First-principles data

PBEsol on HSE06 geometries gives N on O's site next to interstitial Li in monoclinic HfO2 [P21/c] (charge +1, spin 1/2, on the O site with 3 Hf at a mean 2.08 Å, about C1 symmetry, nucleus: Hf with 6 O at 2.07 to 2.23 Å, 1 N at 2.15 Å and 1 Li at 2.46 Å, 2.15 Å from the atom with the most spin) (remark: this charge is never the stable one) a Voronoi spin population of the atom of -0.004 electrons.